Simulation summary

Crystal  Space group  Functional  Mean electron mass [electron masses]
BaPtS₆  P-1  r2SCAN+rVV10  0.99
Rb₆OTe₂  P-3m1  r2SCAN+rVV10  0.33
MgPuBr₆  P-31m  r2SCAN+rVV10  38.00
NiRhTeO₆  P4₂nm  r2SCAN+U  6.00